electron-induced fragmentation of a free Y(OAc)₃ molecule into Y(OAc)₂ + OAc⁺ + 2e⁻ with the ion in a rearranged structure; B2GP-PLYP-D3(BJ)//ωB97X-D3(BJ) (remark: not checked against measurements); 0 K thermochemical threshold energy 13.81 eV
an O dangling bond (backed by one Ge) near the interface of GeO2 on Ge(111), 5.3 Å into the amorphous GeO2 from interface 2; HSE (remark: one site in one model; one charge is only metastable; this method missed its lab check); trap energy E<sub>T</sub> − E<sub>V</sub> for the 0/-1 transition, referenced to the Ge valence band -0.60 eV; thermodynamic transition level (0/-1), energy below the conduction band minimum of Ge 1.27 eV; (0/-1) charge transition level above the VBM of amorphous GeO<sub>2</sub> 2.77 eV; (0/-1) charge transition level below the CBM of amorphous GeO<sub>2</sub> 2.42 eV
cubic niobium nitride (NbN) (space group Fm-3m, no. 225), biaxial tension, ε<sub>xx</sub> = ε<sub>yy</sub>, σ<sub>zz</sub> = 0, z ⊥ (100); r²SCAN (remark: in r2SCAN the structure is unstable, or nearly so, even before it's strained); bond distance r_Nb–N (bond with the largest elongation, ε<sub>biaxial</sub> = 0%) 2.206 Å; bond distance r_Nb–N (bond with the largest elongation, ε<sub>biaxial</sub> = 0.8%) 2.223 Å; bond distance r_Nb–N (bond with the largest elongation, ε<sub>biaxial</sub> = 2%) 2.250 Å; bond distance r_Nb–N (bond with the largest elongation, ε<sub>biaxial</sub> = 4%) 2.294 Å; bond distance r_Nb–N (bond with the largest elongation, ε<sub>biaxial</sub> = 6%) 2.338 Å; bond distance r_Nb–N (bond with the largest elongation, ε<sub>biaxial</sub> = 8%) 2.382 Å
B in place of one Ti atom 4.2 Å below the TiN(100) surface, B relaxes off the site; rev-vdW-DF2 (remark: run without spin, though it may be magnetic); B–Ti nearest-neighbour distance 2.40 Å
Si(100)-(2×1) with the dangling bond of each dimer atom saturated by H, band of the bend of CH bonded to two C (the 7th highest in wavenumber of 7 such; one mode per cell) at the reacting site after the step Si-H* + CoCp2 → Si-C5H5* + CoH(C5H5), lateral cell size 1.2 nm²; rev-vdW-DF2 (remark: the product may have lower forms); harmonic wavenumber 691 cm^-1
wurtzite AlN (space group P63mc), Ge on Al's site next to Si on Al's site, charge -1, spin 1/2, about Cs symmetry, nucleus: Ge with 2 N at 2.03 Å, part of the defect and with the most spin; r2SCAN on HSE06 geometries (remark: this charge is never the stable one); nuclear quadrupole coupling constant C<sub>Q</sub> of ⁷³Ge 62.5 MHz; ∫(ρ↑ − ρ↓) dV over the atom's Voronoi cell 0.435 electrons
scandium-doped monoclinic ZrO<sub>2</sub>, S.G. P21/c, 6.25% cation-site doping, O-site vacancies 1.56% compensating and 3.12% uncompensated, unstressed, disorder represented by a single Zr<sub>30</sub>Sc<sub>2</sub>O<sub>61</sub> quasirandom cell; HSE06 on r2SCAN+rVV10 geometries (remark: not checked against measurements); total energy difference with respect to the polar Pca2_1 polymorph -54.0 meV per formula unit
pristine (0001) facet of Ru, ordered monolayer of the phosphonic acid C7H9O3P (R-PO(OH)2 → RPO3H* + ½ H2, R = benzyl), 3.17 × 10¹⁴ molecules/cm², 1 per cell; rev-vdW-DF2 (remark: this kind of calculation missed its lab check; such tilts were far too large); chain tilt angle from the surface normal 70 deg
the reaction H2O2* → OOH* + H* on Mo(110) precovered with 10.7 O per nm², 1.12 nm² cell; rev-vdW-DF2 (remark: not checked against measurements; an adsorbed state may be short-lived; the layer rearranges into a lower form than its reference; a bond is so stretched that an adsorbate may be little more than its pieces; a pose with a barely broken bond is lower; includes a transfer of charge that depends on the cell, and is probably overstated; the layer has a lower arrangement that the search missed); reaction energy relative to isolated adsorbed species, without coadsorbate interactions -1.16 eV
the gas-phase oxidative addition Ru(Me-amd)2(CO) + CH4 → RuH(Me-amd)2(CH3)(CO), Me-amd: N,N'-dimethylacetamidinate; r2SCAN-D4 on a saddle from the learned potential OrbMol-v2 (remark: not checked against measurements; DFT didn't confirm this saddle); TS electronic energy relative to the isolated reactants (singlet surface, step 1 of 2) 22.7 kJ mol⁻¹
reaction IrCl(CO)3* → IrCl(CO)2* + CO* on Si-terminated IrSi(011) (axes b < a < c) precovered with 19.1 Ir per nm², simulation cell of 1.57 nm² in the surface plane; optB88-vdW//rev-vdW-DF2 (remark: the same calculation in rev-vdW-DF2 missed its lab check on clean surfaces' barriers; an adsorbed state may be short-lived; it may split as it lands); forward activation barrier from the adsorbed reactant 0.06 eV
a-In–Ga–Zn–O with cation ratio In:Ga:Zn = 1:4:1, O atom (bonded to 1 In and 2 Ga; 2.51 Å from the defect) at an O vacancy holding two H (charge +2; as one H on metal and a hydroxyl; the missing O was bonded to 2 Ga and 1 Zn; nearest metals Ga at 1.8 Å, Ga at 1.9 Å, Zn at 2.6 Å, Ga at 2.9 Å and Ga at 3.7 Å); r²SCAN (remark: not checked against measurements; a learned potential made the glass; without the cell's charged background, about 0.2 eV higher per unit of positive charge; with the core hole its sign may differ); initial-state O 1s binding energy relative to the average for oxygen in the defect-free film 0.42 eV; initial-state O 1s core-level binding energy shift relative to the same atom in the defect-free structure 0.53 eV